Task: estimate the DFT (PBEsol) result for ordered Ga₀.₄Al₀.₆As₀.₆Sb₀.₄ (Imm2, No. 44).
Answer: calculated smallest direct gap 0.667 eV

Task: estimate the AK13 result for ordered Cs₀.₅K₀.₂₅Rb₀.₂₅CaSb (I4mm, No. 107).
Answer: calculated band gap 2.84 eV

Task: estimate the PET-OMAD-S+D3(BJ) (machine-learned potential) result for chalcopyrite CuBSe₂ (uniaxial strain ∥ [001]: -3%).
Answer: mean lattice thermal conductivity at 300 K 7.966 W/(m K), lattice thermal conductivity across the c axis at 300 K 7.877 W/(m K), lattice thermal conductivity along the c axis at 300 K 8.144 W/(m K) and mean lattice thermal conductivity at 300 K with a single isotope of each element 8.379 W/(m K)

Task: estimate the PET-MAD-S 1.6 (machine-learned potential) result for Ga₂C (P6₃/mmc, No. 194).
Answer: volume 13.8 Å³/atom